Q: What does r²SCAN ΔSCF on r²SCAN+rVV10 geometries give for a Si atom (in H6NSi3; bonded to 2 H and N, and to 3 Pd of the surface; one of 3 alike) of reacted trisilylamine (split into H6NSi3 (on Pd) and 3 × H (on Pd)) on clean Pd(111) (coverage 0.95 per nm²) (remark: not checked against measurements; other products may be lower)?
A: The vacuum-referenced Si 2p3/2 BE shift (adsorbate-free substrate's work function added) from the gas-phase SiH3(NSi2H6) value for Si with bonds to 3 H and N is -1.72 eV, the initial-state part of the Si 2p3/2 shift (relative to Si bonded to 3 H and N in gaseous SiH3(NSi2H6), after adding the adsorbate-free surface's work function) is 1.52 eV and the final-state (screening) part of the Si 2p3/2 shift (relative to Si bonded to 3 H and N in gaseous SiH3(NSi2H6), after adding the adsorbate-free surface's work function) is -3.24 eV.

Q: What does r2SCAN give for cleavage through a sheet of interstitial H in the (111) plane of Rh (space group Fm-3m) (31.98 H per nm² or 2 per primitive cell of the plane, neutral cell, cut between atomic planes 2.19 Å apart) (remark: not checked against measurements; the guests' form in the crystal is probably only metastable)?
A: The ideal work of separation to form two relaxed surfaces is 0.543 J m⁻².

Q: What does r²SCAN with HSE06 band edges give for Se on O's site in HfSiO4 (space group I41/amd) (remark: the host's gap may be too narrow; the carriers probably lie mostly on the host's atoms)?
A: The (-2/0) level relative to the valence band maximum is 5.82 eV and the (-2/0) level's depth below the conduction band minimum is 1.42 eV.

Task: estimate the rev-vdW-DF2//r²SCAN+rVV10 result for the reaction Ni* + 2 F* + 2 H(Me2amd)(g) → Ni vacancy + Ni(Me2amd)2(g) + 2 HF(g) (Me2amd = N,N'-dimethylacetamidinate) at a top Ni atom (originally bonded to 5 F) on NiF2 (110) surface (1.20 nm² cell) (remark: r2SCAN+rVV10 missed its lab check on which materials etch; its electronic state is in doubt).
Answer: ΔE_overall per atom removed 2.87 eV

Q: What does HSE06 give for a Fe_Ti center in anatase TiO2 (space group I4_1/amd, #141) (net spin 4 μB at charge +2 and 3 μB at charge +1) (remark: the same atoms are lower as another defect; the spin is unsure; such values missed their lab check)?
A: The PL band width W(0 K) for electron capture by the +2 state is 0.58 eV.

Task: estimate the r2SCAN result for Sn_C-Be_C in diamond (C) (in its lowest form at each charge).
Answer: (0/+1) level relative to the valence band maximum 0.15 eV, pressure coefficient of the energy separation from the VBM up to the (+1/0) level 2 meV/GPa and d(EC − ET)/dp, +1/0 level 3 meV/GPa

Q: What does r2SCAN give for O_N-Be_Al in wurtzite AlN (charge 0) (remark: such values missed their lab check)?
A: The initial-state EB(defective) − EB(pristine) for N 1s, averaged over 3 atoms 2.3 Å from the defect center is -0.20 eV, the initial-state EB(defective) − EB(pristine) for N 1s, averaged over 2 atoms 3.2 Å from the defect center is 0.11 eV, the initial-state EB(defective) − EB(pristine) for N 1s, averaged over 2 atoms 3.7 Å from the defect center is 0.08 eV and the initial-state EB(defective) − EB(pristine) for N 1s, averaged over 2 atoms 4.0 Å from the defect center is 0.04 eV.

Task: estimate the harmonic transition-state theory on rev-vdW-DF2 result for adsorbed AlH(CH3)2Cl splitting into adsorbed AlH(CH3)Cl and CH3 on the η2-CuAl(001) slab (Al/Cu-terminated, axes b < c < a) (remark: this method missed its lab check on barriers).
Answer: lg(k_fwd/s⁻¹) at 200 °C 9.3, lg(k_fwd/s⁻¹) at 300 °C 9.6, lg(k_fwd/s⁻¹) at 400 °C 9.9 and log10 of the reverse rate coefficient in s⁻¹ per surface site at 300 °C, for unit coverages of the reacting species 6.6

Q: What does r²SCAN on HSE06 geometries give for F on O's site next to S on O's site in alpha-quartz SiO2 (space group P3221) (charge 0, spin 1/2, about C1 symmetry, nucleus: O with 2 Si at 1.62 Å, 3.3 Å from the atom with the most spin) (remark: this charge is never the stable one; in a test radical the isotropic part was over 25% off the all-electron value)?
A: The isotropic hyperfine interaction with the oxygen-17 nucleus is -8.11 MHz and the axial component of the ¹⁷O hyperfine tensor, (A∥ − A_iso)/2 is -1.27 MHz.

Q: What does transition-state theory with Eckart tunneling on PBE0-D3(BJ)//ωB97X-D3(BJ) give for the gas-phase protolysis TaCl5 + CH3C(O)OH → Ta(CH3C(O)O)Cl4 + HCl (remark: the same calculation in ωB97M-V missed its lab check on rates; part of the path wasn't followed, so the barrier may be higher; overstated, as the saddle lies below the reactants)?
A: The common logarithm of the high-pressure limiting rate coefficient in cm³ molecule⁻¹ s⁻¹ at 100 °C is -14.3, the common logarithm of the high-pressure limiting rate coefficient in cm³ molecule⁻¹ s⁻¹ at 200 °C is -14.2, the common logarithm of the high-pressure limiting rate coefficient in cm³ molecule⁻¹ s⁻¹ at 300 °C is -14.1 and the common logarithm of the high-pressure limiting rate coefficient in cm³ molecule⁻¹ s⁻¹ at 400 °C is -14.0.

Task: estimate the PBEsol on r²SCAN geometries result for Cr migration by the vacancy mechanism in MoN (space group Pnma) (on Mo's site, paired with a vacancy of Mo, axes b < c < a, rich limits set by the pure elements or spontaneous vacancies, ignoring other compounds) (remark: the same calculation in r2SCAN missed its lab check; the perfect host can distort, which makes this less sure; diffusion in real samples may be far faster).
Answer: Q with thermal equilibrium vacancies (Mo-rich limit) 3.66 eV and Q with thermal equilibrium vacancies (N-rich limit) 2.59 eV

Q: What does B2GP-PLYP-D3(BJ)//ωB97X-D3(BJ) give for the gas-phase dissociative ionization e⁻ + AsMe2(SiMe3) → AsMe2 + SiMe3⁺ + 2 e⁻ (remark: not checked against measurements)?
A: The 0 K thermochemical limit for the reaction is 9.00 eV.

Q: What does rev-vdW-DF2 give for the intermediate structure of antiparallel bilayer GeI2 halfway between its AbC-AcB and AbC-BaC states (sites lettered from the bottom, anions in capitals) (remark: not checked against measurements; sensitive to the choice of valence shells)?
A: The total energy minus that of the AbC AcB-stacked structure is 16.97 meV per unit cell and the vertical separation between the closest atomic planes of neighboring layers is 3.510 Å.

Task: estimate the PBEsol on rescaled r²SCAN geometries result for a freestanding 1.24 nm thick membrane with (111) surface orientation, made of orthorhombic TiSi2 (space group Fddd, #70) (with a the shortest axis and c the longest, 20 atomic layers, both faces Si-terminated and cut 0.28 Å above the next Si layer, with 4.4 H atoms/nm² adsorbed in an ordered layer on the top face).
Answer: DOS at EF per conductor atom 0.404 states/(eV atom)

Task: estimate the HSE06 result for Mn on Y's site in cubic Y2O3 (on the Y site with 6 O neighbours at a mean 2.28 Å, net spin 3 μB at charge +1 and 4 μB at charge 0).
Answer: (0/+1) level relative to the valence band maximum 1.92 eV and (0/+1) level's depth below the conduction band minimum 3.74 eV

Q: What does harmonic transition-state theory on optB88-vdW//rev-vdW-DF2 give for the dissociation of adsorbed SiHCl3 into adsorbed SiHCl2 and adsorbed Cl on the Si-terminated (011) surface of PtSi (b < a < c setting) precovered with 15.8 Si per nm² (1.58 nm² cell) (remark: the same calculation in rev-vdW-DF2 missed its lab check on clean surfaces' barriers; the search may have missed a lower arrangement of the layer; the saddle is mainly another motion than the bond's breaking)?
A: The lg(k_fwd/s⁻¹) at 200 °C is 7.2, the lg(k_fwd/s⁻¹) at 300 °C is 8.1, the lg(k_fwd/s⁻¹) at 400 °C is 8.7 and the common logarithm of the reaction probability per molecule striking the surface from the gas at 300 °C is -3.5.